{"formula": "Ca2MnAl3", "sg": "No. 194", "xc": "r²SCAN", "bulk modulus B0 [GPa]": 58}
{"formula": "GaO", "sg": "Pnnm", "xc": "r2SCAN+rVV10", "bulk modulus B0 [GPa]": 38}
{"formula": "Ba2SrCu3O7", "sg": "Pmmm", "xc": "r²SCAN", "bulk modulus B0 [GPa]": 117}
{"formula": "Rh3Te8", "sg": "No. 18", "xc": "r²SCAN", "bulk modulus B0 [GPa]": 66}
{"formula": "ZrTiMn4", "sg": "No. 160", "xc": "r²SCAN", "bulk modulus B0 [GPa]": 72}
{"formula": "La2CoZn4", "sg": "No. 129", "xc": "r²SCAN", "bulk modulus B0 [GPa]": 70}
{"formula": "Mn3MoO6", "sg": "No. 148", "xc": "r²SCAN", "bulk modulus B0 [GPa]": 134}
{"formula": "V12Cu3Ga4AlN4", "sg": "R3", "xc": "r²SCAN", "bulk modulus B0 [GPa]": 222}
{"formula": "LaRu2As2", "sg": "No. 139", "xc": "r²SCAN", "bulk modulus B0 [GPa]": 110}
{"formula": "Sc2Co3Si", "sg": "No. 194", "xc": "GGA-PBEsol", "bulk modulus B0 [GPa]": 171}
{"formula": "Cr3Fe3Ga2B", "sg": "No. 189", "xc": "r²SCAN", "bulk modulus B0 [GPa]": 127}
{"formula": "AuAsO3", "sg": "No. 52", "xc": "r²SCAN", "bulk modulus B0 [GPa]": 17}
{"formula": "Ag2HgSnTe4", "sg": "I-42m", "xc": "r2SCAN+rVV10", "bulk modulus B0 [GPa]": 44}
{"formula": "Na2La2TiV3O12", "sg": "No. 155", "xc": "r²SCAN", "bulk modulus B0 [GPa]": 199}
{"formula": "Ti5Mn4Al", "sg": "No. 123", "xc": "GGA-PBEsol", "bulk modulus B0 [GPa]": 168}
{"formula": "NaCdAs", "sg": "P-62m", "xc": "r²SCAN", "bulk modulus B0 [GPa]": 46}
{"formula": "filled skutterudite NaFe4Sb12", "xc": "r²SCAN", "bulk modulus B0 [GPa]": 71, "experiment": "bulk modulus = 85 GPa (filled skutterudite, compression to 9.5 GPa)"}
{"formula": "TlAsTe2", "sg": "No. 166", "xc": "r2SCAN+rVV10", "bulk modulus B0 [GPa]": 39}
{"formula": "L12 FeNi3", "sg": "No. 221", "xc": "r²SCAN", "bulk modulus B0 [GPa]": 210}
{"formula": "KGd4H3Br8", "sg": "No. 25", "xc": "r²SCAN", "bulk modulus B0 [GPa]": 17}
{"formula": "Mo3C2H", "sg": "No. 189", "xc": "r²SCAN", "bulk modulus B0 [GPa]": 257}
{"formula": "Ti4O", "sg": "No. 64", "xc": "GGA-PBEsol", "bulk modulus B0 [GPa]": 146}
{"formula": "CoNi5Al2", "sg": "Amm2", "xc": "r²SCAN", "bulk modulus B0 [GPa]": 194}
{"formula": "Co5Al", "sg": "No. 65", "xc": "r²SCAN", "bulk modulus B0 [GPa]": 187}